Calculated properties

Calculations on a C atom (bonded to O and Co; one of 5 alike) of intact adsorbed dicobalt hexacarbonyl tert-butylacetylene on bare monoclinic HfO2(-111) (coverage 0.76 per nm²) with r2SCAN on r2SCAN+rVV10 geometries (remark: at best metastable, as a reacted form is lower; less sure, as electrons probably drifted into a level that the hole pulls down) yield a Bader charge of C with the core hole (hole charge included) of 0.45 e and a number of electrons gained by the adsorbate on core-hole formation from Bader analysis, which overestimates the charge transfer of 0.13.

With r2SCAN on r2SCAN+rVV10 geometries, we obtain for a C atom (in C2H6N; bonded to 3 H and N; one of 2 alike) of reacted Sn(NMe2)4 (split into C6H18FN3Sn (with F from the slab, with no bond to the surface) and C2H6N (on Si)) on F/Si(100)-(2×1) (1 ML, one F per dimer atom) (adsorbate coverage of 0.85 per nm²) (remark: other products may be lower) a Bader charge on C in the ground state of 0.32 e, a Bader charge of C with the core hole (hole charge included) of -0.77 e, a number of electrons gained by the adsorbate on core-hole formation from Bader analysis, which overestimates the charge transfer of 0.17 and a highest minus lowest initial-state C 1s core-level shift (CLS) among like atoms of 0.29 eV.

Calculations on a C atom (bonded to 3 H and C; one of 8 alike) of intact adsorbed Hf(OiPr)4 on am-Al2O3 with a surface OH concentration of 7.2 per nm² (adsorbate coverage of 0.45 per nm²) with r2SCAN on r2SCAN+rVV10 geometries (remark: one small patch, and a learned potential made the glass; the surface is metastable, as it has a lower form) yield a Bader charge on C in the ground state of -0.02 e, a Bader charge of C with the core hole (hole charge included) of -1.14 e, a number of electrons gained by the adsorbate on core-hole formation from Bader analysis, which overestimates the charge transfer of 0.07 and a highest minus lowest initial-state C 1s core-level shift (CLS) among like atoms of 0.56 eV.

Calculations on a C atom (in C2H6O2Sb; bonded to 2 H, O and C) of the adsorbed product of the step O-Sb(OEt)2* + H2O → O-Sb(OH)(OEt)* + EtOH (earlier: Sb(OEt)3 binds at O-H and loses OEt as EtOH) on hydroxylated α-cristobalite SiO2(101) (single silanols, 4.9 OH/nm²) (adsorbate coverage of 0.61 per nm²) with r2SCAN on r2SCAN+rVV10 geometries (remark: the product may have lower forms; less sure, as electrons probably drifted into a level that the hole pulls down) yield a Bader charge of C with the core hole (hole charge included) of -0.57 e and a number of electrons gained by the adsorbate on core-hole formation from Bader analysis, which overestimates the charge transfer of 0.10.

With r2SCAN, we obtain for the F-Be pair (F_{C}–Be_{Si}) in 4H-carborundum (space group P6_3mc) (4H stacking, q = -1, on lattice sites C (4 × Si, d = 1.89 Å) and Si (4 × C, d = 1.89–1.90 Å)) an avg. Bader charge (2 C sites, 3.1 Å from defect center) of -2.75 e, an avg. Bader charge (2 Si sites, 3.5 Å from defect center) of 2.73 e and an avg. Bader charge (2 Si sites, 3.7 Å from defect center) of 2.73 e.

With r2SCAN on r2SCAN+rVV10 geometries, we obtain for a C atom (bonded to N and 3 C; one of 2 alike) of intact adsorbed SiH2(NHtBu)2 on bare cubic TaN(100), distorted (coverage 0.65 per nm²) (remark: the thin slab distorts; the surface is metastable, as it has a lower form) a Bader charge on C in the ground state of 0.35 e and a highest minus lowest initial-state C 1s core-level shift (CLS) among like atoms of 0.07 eV.

Calculations on a C atom (bonded to H, 2 C and Ru; C-C 1.50 to 1.54 Å, C-Ru 2.15 Å; one of 2 alike) of intact adsorbed (benzene)(1,3-cyclohexadiene)ruthenium on clean Co(0001) (adsorbate coverage of 1.19 per nm²) with r2SCAN on r2SCAN+rVV10 geometries (remark: partly dissociated, with a bond stretched by over 18%) yield a Bader charge on C in the ground state of -0.12 e, a Bader charge of C with the core hole (hole charge included) of -1.01 e and a number of electrons gained by the adsorbate on core-hole formation from Bader analysis, which overestimates the charge transfer of 0.78.

With r2SCAN on r2SCAN+rVV10 geometries, we obtain for a C atom (in CH3; bonded to 3 H, and to 3 Cu of the surface) of reacted CdMe2 (split into CH3Cd (on Cu) and CH3 (on Cu)) on bare Cu(111) (coverage 1.14 per nm²) (remark: other products may be lower) a Bader charge on C in the ground state of -0.39 e, a Bader charge of C with the core hole (hole charge included) of -1.22 e and a number of electrons gained by the adsorbate on core-hole formation from Bader analysis, which overestimates the charge transfer of 0.66.